NaLiCa2SbP (Pm) by HSEsol (remark: doubtful) → hole effective mass m_h* harmonically averaged over directions 1.173 m0
ordered MgSn0.5Ge0.5O3 (R3, #146) by r2SCAN meta-GGA → hole effective mass m_h* harmonically averaged over directions 1.875 m0, highest zone-center phonon frequency of the computed cell 672.0 cm-1, enthalpy of mixing ΔH_mix from the R-3 end members MgGeO3 and MgSnO3 12.21 meV atom⁻¹
ordered Mg0.25Zn0.75S0.5Te0.5 (R3m, #160) by DFT-LDA → hole effective mass m_h* harmonically averaged over directions 0.300 m0, modulus of rigidity (Hill average) 15.16 GPa, Hill-averaged Young's modulus 41.87 GPa, c11 88.94 GPa, c12 42.49 GPa
CdNa2SnTe4 (I-4, #82) by r2SCAN+D3(BJ)-ATM → hole effective mass m_h* harmonically averaged over directions 0.464 m0
Na2SCl4IBr (I4) by SOGGA (remark: doubtful) → hole effective mass m_h* harmonically averaged over directions 0.703 m0
AsLiSr (P63/mmc, #194) by DFT (PBEsol) → hole effective mass m_h* harmonically averaged over directions 0.200 m0
AlInO3 (R-3, #148) by DFT (PBEsol) → hole effective mass m_h* harmonically averaged over directions 2.026 m0, modulus of rigidity (Hill average) 91.16 GPa, Hill-averaged Young's modulus 237.2 GPa, c11 352.4 GPa, c12 152.4 GPa
LiSr2AgO4 (P4/mmm) by mBJ (remark: doubtful) → hole effective mass m_h* harmonically averaged over directions 2.104 m0